Computed values

| compound | space group | theory | a [Å] | expt. |
|---|---|---|---|---|
| YbIn₃ | Pm3̄m | optB88-vdW | 4.648 | a = 4.616 Å (ordered Cu3Au type) |